First-principles data

ZnAg2Pd3 [Cmmm, orthorhombic] was studied in r2SCAN meta-GGA (remark: metallic, and in good metals electrons carry most of the heat), where its K/G equals 3.71, its compressional wave velocity equals 4.23 km s⁻¹, its transverse speed of sound equals 1.88 km s⁻¹, its mean sound speed equals 2.12 km s⁻¹, its θ_D equals 254 K and its κ_min equals 0.72 W/(m K).
Within r2SCAN meta-GGA, Zn5AgZr4 [P4/mmm, tetragonal] is found to have an intraband plasma frequency of 2.53 eV, an rms electron group velocity at E_F of 3.47 ×10⁵ m/s, a figure of merit ρ_0λ of 27.7 ×10⁻¹⁶ Ω m², a smallest intraband plasma frequency of 1.51 eV, a maximum Drude plasma frequency of 2.91 eV and a resistivity scaling figure of merit ρλ for the best axis of 21.2 ×10⁻¹⁶ Ω m².
Within HSE06 hybrid DFT, ThLiRbO3 [Cmcm, orthorhombic] is found to have a calculated E_g (direct) of 5.47 eV, a calculated electronic band gap E_g with SOC included of 4.99 eV and a calculated SOC-corrected minimum direct gap of 5.17 eV.
ReFeF6 [C2/m, monoclinic] was studied in r2SCAN+U, where its depth of the opposite-spin VBM below the overall VBM equals 2.21 eV and its onset of opposite-spin states above the bottom of the conduction band equals 0.92 eV.